DFT results

LDA gives WNbC2 (Pmm2) a density of states within about 0.2 eV of the Fermi level of 0.607 states/eV per atom and a mean Fermi velocity of 3.725 10⁵ m/s.

PBE gives NbNiAl2 (I-4m2) (+1.5% shear strain between [110] and [001]) a density of states within about 0.2 eV of the Fermi level of 0.845 states/eV per atom and a mean Fermi velocity of 2.933 10⁵ m/s.

PBEsol gives rock salt tin antimonide (Fm-3m) a density of states within about 0.2 eV of the Fermi level of 0.440 states/eV per atom, a mean Fermi velocity of 13.62 10⁵ m/s, a Drude plasma energy (mean over directions) of 8.948 eV and a resistivity times mean free path, ρλ (mean over directions) of 8.915 10⁻¹⁶ Ω m².

PBEsol predicts that a sheet of TiPBr (+1.5% uniaxial strain in its plane, at right angles to a shortest lattice vector) (remark: doubtful) has a density of states within about 0.2 eV of the Fermi level of 0.187 states/eV per atom.

PBEsol predicts that YTl2GaSe4 (P2/m) (on the lattice of ScTl2GaSe4) has a density of states within about 0.2 eV of the Fermi level of 0.099 states/eV per atom.

PBE predicts that Ti2HfCN2 (Immm) (at 12 GPa) has a density of states within about 0.2 eV of the Fermi level of 0.320 states/eV per atom.

PBEsol predicts that CaNi2P2 (I4/mmm) (+1.2% uniaxial strain along [001]) has a density of states within about 0.2 eV of the Fermi level of 0.439 states/eV per atom, an energy relative to the unstrained cell of 1.166 meV/atom and a uniaxial stress, positive in tension of 2.218 GPa.

PBE+D3(BJ) predicts that alpha-tin(II) oxide (+0.8% uniaxial strain along [001]) has a density of states within about 0.2 eV of the Fermi level of 0.033 states/eV per atom, an energy relative to the unstrained cell of 0.005 meV/atom and a uniaxial stress, positive in tension of 0.302 GPa.

LDA predicts that RhCo (Pm-3m) has a density of states within about 0.2 eV of the Fermi level of 2.065 states/eV per atom, a mean Fermi velocity of 2.606 10⁵ m/s, a spin polarisation near the Fermi level of -30.51 %, a largest spin moment on one atom of 1.623 μB and an energy relative to the CuPt type structure of 158.7 meV/atom.

PBEsol gives TiWSe5 (I4mm) (on the lattice of HfWSe5) a density of states within about 0.2 eV of the Fermi level of 0.667 states/eV per atom.

r2SCAN gives VWO5 (I4mm) (at 5 GPa) a density of states within about 0.2 eV of the Fermi level of 0.302 states/eV per atom.

PBEsol gives a sheet of PbTl2GeTe2 (-2.4% uniaxial strain along a shortest lattice vector) (remark: doubtful) a density of states within about 0.2 eV of the Fermi level of 0.034 states/eV per atom.

PBEsol predicts that Sn2SiC (Cm) (on the lattice of Ge2SiC) (remark: doubtful) has a density of states within about 0.2 eV of the Fermi level of 0.316 states/eV per atom.

PBE predicts that Na2BaSnO4 (P-6m2) has a density of states within about 0.2 eV of the Fermi level of 0.100 states/eV per atom.

LAK gives Au2I3 (R-3c) a density of states within about 0.2 eV of the Fermi level of 0.786 states/eV per atom.

SCAN gives Mg2Co3Pd3C2 (P-4m2) (on the lattice of Mg2Co3Ni3C2) (remark: doubtful: a missing or small moment may come from starting with too little spin, or none) a density of states within about 0.2 eV of the Fermi level of 0.425 states/eV per atom.